| Crystal | Symmetry | Functional | Remark | Result |
|---|---|---|---|---|
| MoWSe6 | C2/m | Hartree-Fock | doubtful: the cell isn't fully relaxed | average volume per atom 25.0 Å^3/atom |
| orthorhombic ordered Ba0.5Ca0.5PtO3 | Amm2, #38 | r²SCAN | - | ε_s 14.0 |